First-principles data

formula; space group; system; theory; remark; magnetization M [μB per atom]
Cu4MnTe4; I-42m, no. 121; (001) surface, 17.7-Å-thick slab; HSE06; -; 0.40
NiRhF6; R-3, no. 148; (10-10) surface, 4.3-Å-thick slab; HSE12s; -; 0.38
RhCo; P-3m1, no. 164; (10-10) surface, 6.8-Å-thick slab; r2SCAN; doubtful: this method may have relaxed the cell to another structure than the given one; 1.38
InZnVF6; P312, no. 149; (11-20) surface, 8.0-Å-thick slab; HSE06; -; 0.22
MnPdTe2; R3m, no. 160; two-dimensional (2D) nanosheet, number of layers: 3; rVV10; -; 0.89
Ba4Ir2O9; P-3m1; -; LDA; -; 0.22
ordered MnAs0.5Sb0.5; P-6m2, no. 187; (11-20) surface, 3.7-Å-thick slab; PBEsol; -; 1.35
KRb2TiCl6; R-3; -; r²SCAN+D3(BJ)-ATM; -; 0.10
L21 MnRh2Al; -; (110) surface, 4.2-Å-thick slab; r²SCAN+rVV10; -; 1.15
PtNi2; -; (010) surface slab, thickness ≈ 11 Å; HSE06; doubtful: the cells may be in different spin or electronic states, so their differences needn't come from the stated change; 0.78
Co2Pt3NiAu2; P-1, no. 2; -; PBEsol; -; 0.64
HfVSe3Te; Pm, no. 6; -; rev-vdW-DF2; doubtful: the cell isn't fully relaxed; 0.20
Pt2Ni3; I4/mmm, no. 139; (110) surface, 3.8-Å-thick slab; r²SCAN+rVV10; -; 0.71
Pd2Mn2PtNi2; Amm2, no. 38; -; r2SCAN; not the ground state; 1.51
RuNi3Cu2; P3m1, no. 156; (11-20) surface, 3.8-Å-thick slab; PBEsol; -; 0.39
GdBi; Fm-3m; (001) surface, 12.6 Å film; PBEsol; -; 3.50
ordered TaW4.5Mo0.5; -; (10-10) surface slab, film thickness ~8 Å, {211}-oriented with respect to the parent cubic axes, Co in place of the outermost W; HSE12s; -; 0.48
ScInCrF6; C2, no. 5; (100) surface, 8.7-Å-thick slab; HSE06; -; 0.44
Fe2Ni3Cu; P4/mmm, no. 123; (110) surface, 3.5-Å-thick slab; PBEsol+SOC; -; 1.34
AgSnMnTe3; P21/m, no. 11; (001) surface, 9.3-Å-thick slab; r2SCAN; -; 0.67
AgMnSe2; R3m, no. 160; (11-20) surface, 7.3-Å-thick slab; HSE06; not the ground state; 1.00
RbNiBr3; P63/mmc, no. 194; (11-20) surface, 7.2-Å-thick slab; r2SCAN; not the ground state; 0.40
Co5BSi2; I4/mcm, no. 140; (101) surface, 9.6-Å-thick slab; PBEsol; -; 0.42
FeSeO4; Pmn21, no. 31; -; r2SCAN; not the ground state; 0.67